| formula | symmetry | case | functional | remark | result |
|---|---|---|---|---|---|
| SrTiB<sub>4</sub> | P6/mmm | - | SOGGA | - | N(E) within ~0.2 eV of E<sub>F</sub> 0.331 states/eV per atom |
| LaLu<sub>2</sub>Co<sub>2</sub>B<sub>2</sub>O<sub>3</sub> | I4/mmm | - | DFT-r2SCAN | - | atomic volume 12.4 A^3/atom |
| Sr<sub>2</sub>ZrSnO<sub>6</sub> | P4/mmm | - | DFT-PBEsol | - | formation energy per atom -2.85 eV atom⁻¹ |
| Ca<sub>3</sub>CdO<sub>4</sub> | Pmmm | - | DFT-PBEsol | - | atomic volume 13.4 A^3/atom |
| MnMoPtNi | Pmmm | - | DFT-r2SCAN | doubtful | formation energy per atom -0.19 eV atom⁻¹ |
| C<sub>3</sub>H<sub>3</sub>BrO<sub>2</sub> | Cmc2<sub>1</sub> | under an applied pressure of 3 GPa | r²SCAN+rVV10 | - | average electron effective mass 2.71 m_0 |
| MgHg<sub>5</sub>S<sub>6</sub> | C222 | - | DFT-PBEsol | - | density 6.755 g/cm³; mean nearest-neighbour (NN) spacing 2.508 angstrom; a-axis length 5.849 angstrom; cell length c 5.848 angstrom; ⟨d⟩ from the Hg site to its 4 NNs 2.548 angstrom |
| AgCuInGaSe4 | I-4 | +3% biaxial strain in the (100) plane, other dimensions held | r²SCAN0 | - | computed E<sub>g</sub>^dir 1.781 eV |